Task: estimate the r²SCAN result for tetragonal Cs2ZnO2 in I4/mmm, No. 139 (remark: doubtful).
Answer: hole mass (harmonic mean over directions) 2.002 m_e

Q: What does TPSS give for monoclinic Mg2AgInS4 in Cm, No. 8 (remark: doubtful)?
A: The hole mass (harmonic mean over directions) is 0.927 m_e.

Task: estimate the LMBJ result for monoclinic LaLuTa2O8 in C2, No. 5.
Answer: hole mass (harmonic mean over directions) 2.422 m_e

Task: estimate the HSE06 result for Hf3Si4C7 in R3m (remark: doubtful).
Answer: hole mass (harmonic mean over directions) 0.665 m_e

Q: What does TASK give for rhombohedral ordered Al0.75Ga0.25Sb0.75P0.25 in R3m, No. 160?
A: The hole mass (harmonic mean over directions) is 0.222 m_e.

Task: estimate the PBEsol result for MgAlNS in P4/mmm (remark: doubtful: the gap is so narrow that the bands may be inverted).
Answer: hole mass (harmonic mean over directions) 0.174 m_e

Q: What does HISS give for orthorhombic ordered CsK0.5Rb0.5Se0.25S0.75 in Fmm2, No. 42 (remark: doubtful)?
A: The hole mass (harmonic mean over directions) is 2.276 m_e.

Q: What does r²SCAN give for monoclinic ordered RaBa1.5Sr0.5Se3 in Cm, No. 8?
A: The hole mass (harmonic mean over directions) is 0.524 m_e, the highest zone-centre vibration of the computed cell is 159.8 cm⁻¹ and the energy of mixing from RaSr2Se3 and RaBa2Se3 in the P-3m1 structure is 5.594 meV/atom.

Task: estimate the WC result for rhombohedral SrAsH in R3m, No. 160.
Answer: hole mass (harmonic mean over directions) 0.233 m_e

Task: estimate the PBEsol result for tetragonal zinc aluminum telluride in I-4, No. 82 (on the lattice of CdAl2Te4).
Answer: hole mass (harmonic mean over directions) 0.305 m_e

Q: What does r²SCAN give for Sn2PdTeS4Se in P1?
A: The hole mass (harmonic mean over directions) is 0.504 m_e.

Q: What does PBEsol+D3 give for triclinic ordered SrSi1.5Ge0.5O5 in P-1, No. 2 (remark: doubtful)?
A: The hole mass (harmonic mean over directions) is 2.453 m_e.

Q: What does LDA give for trigonal SrMg5P4 in P-3m1, No. 164?
A: The hole mass (harmonic mean over directions) is 0.306 m_e.

Task: estimate the HLE17 result for tetragonal ordered Hf2Ni2Al0.5Ga0.5Sb in I-4, No. 82 (remark: doubtful: the gap is so narrow that the bands may be inverted).
Answer: hole mass (harmonic mean over directions) 0.817 m_e

Q: What does r²SCAN+D3(BJ) give for triclinic ZrSe2Cl2 in P-1, No. 2?
A: The hole mass (harmonic mean over directions) is 2.298 m_e.

Q: What does PBEsol give for orthorhombic Cd2HgSnS4 in Pmm2, No. 25?
A: The hole mass (harmonic mean over directions) is 1.273 m_e.

Task: estimate the TASK result for tetragonal BaMgNF in P4/nmm, No. 129 (remark: doubtful).
Answer: hole mass (harmonic mean over directions) 1.947 m_e

Task: estimate the BLYP result for tetragonal BaLuO2Cl in P4mm, No. 99.
Answer: hole mass (harmonic mean over directions) 3.266 m_e

Q: What does MS0 give for rhombohedral KZnSH in R-3m, No. 166?
A: The hole mass (harmonic mean over directions) is 0.903 m_e.

Task: estimate the r²SCAN+D3(BJ)-ATM result for Sr2ZnO2Br2 in C2/m.
Answer: hole mass (harmonic mean over directions) 1.847 m_e

Task: estimate the rVV10 result for Hg2I4BrCl in P1 (remark: doubtful).
Answer: hole mass (harmonic mean over directions) 1.369 m_e

Task: estimate the PBEsol result for trigonal RbLaPbF6 in P3, No. 143.
Answer: hole mass (harmonic mean over directions) 3.883 m_e, shear modulus (Hill average) 23.84 GPa, Young's modulus (Hill average) 62.62 GPa, elastic constant C11 89.00 GPa and elastic constant C12 44.94 GPa

Q: What does r²SCAN give for rhombohedral RbIrS2 in R3m, No. 160?
A: The hole mass (harmonic mean over directions) is 0.969 m_e.

Q: What does PBEsol give for trigonal K6O2Te in P-31m, No. 162 (remark: doubtful)?
A: The hole mass (harmonic mean over directions) is 9.088 m_e.

Task: estimate the HSE06 result for tetragonal CaZnW2O8 in I-4, No. 82 (remark: doubtful).
Answer: hole mass (harmonic mean over directions) 1.966 m_e

Task: estimate the PBEsol result for ScBr2I in Cmcm (remark: doubtful).
Answer: hole mass (harmonic mean over directions) 0.519 m_e

Task: estimate the PBEsol result for SnTl2Se2O8 in R-3m (remark: doubtful: two programs disagree under PBEsol).
Answer: hole mass (harmonic mean over directions) 2.371 m_e

Q: What does r²SCAN give for trigonal BaSr2Sb2 in P-3m1, No. 164 (remark: doubtful: two programs disagree under PBEsol)?
A: The hole mass (harmonic mean over directions) is 0.618 m_e.

Q: What does GAM give for Hf2Cl4I3Br in P1 (remark: doubtful)?
A: The hole mass (harmonic mean over directions) is 2.078 m_e.

Task: estimate the PBEsol result for monoclinic AgHfPO5 in C2/c, No. 15 (remark: doubtful).
Answer: hole mass (harmonic mean over directions) 3.635 m_e

Task: estimate the r²SCAN result for trigonal SrCa2As2 in P-3m1, No. 164.
Answer: hole mass (harmonic mean over directions) 0.614 m_e

Q: What does mBEEF give for trigonal CaMg5Bi4 in P-3m1, No. 164 (remark: doubtful: the gap is so narrow that the bands may be inverted)?
A: The hole mass (harmonic mean over directions) is 0.057 m_e.